Computed values

Compound & Space group & Case & Theory & Remark & Total magnetic moment per atom [μB per atom] \\
\hline
Ir2 V1 & I4$_1$/amd, tetragonal & (101) facet, 11.2 Å film & r²SCAN & - & 0.1 \\
Ga2 Ti1 Zr2 & P4/mbm, tetragonal & (100) facet, 7.0 Å film & HSE06 & - & 0.5 \\
Ba2 Co1 N2 & - & (001)-oriented film, about 13 Å thick (on the ordered crystal's own axes) & HSE06 & - & 0.2 \\
Ba1 Cu1 Ge1 Sr1 & - & (11$\bar{2}$0)-oriented film, about 9 Å thick (on the ordered crystal's own axes), with La for the outermost Ba & r²SCAN & - & 0.1 \\
F3 In1 Mn1 & Ama2, orthorhombic & (100) facet, 8.1 Å film & HSE06 & not the ground state & 1.0 \\
Ag1 Al3 Mn2 & P4/mmm, tetragonal & - & PBEsol & - & 0.7 \\
In2VFCl4 & P4/mmm & - & mBEEF & - & 0.2 \\
Fe1 Ir2 & C2/m, monoclinic & - & r²SCAN & not the ground state & 1.1 \\
MgTiZn2 & - & (110) film, about 9 Å thick, with Ag for the outermost Mg & PBEsol & - & 0.1 \\
chromium diarsenide & Cmc2$_1$, orthorhombic & (100) facet, 9.1 Å film & r²SCAN & - & 0.9 \\
Fe5 Ga1 & C2/m, monoclinic & (110) facet, 10.4 Å film & PBEsol & - & 1.9 \\
Fe5NiAl6 & Cmmm & - & PBEsol & - & 0.2 \\
MgNd2Ni2 & P4/mbm & - & r²SCAN & - & 1.4 \\
lacunar spinel V$_4$GaSe$_8$ & F$\bar{4}$3m, cubic & (001) facet, 5.0 Å film & PBEsol & doubtful & 0.2 \\
Co4 Cr3 Ge4 Mn1 & C2/m, monoclinic & - & PBEsol & - & 0.8 \\
Ni5Ge & C2/m & (100) surface, 7.4 Å film & PBEsol & - & 0.2 \\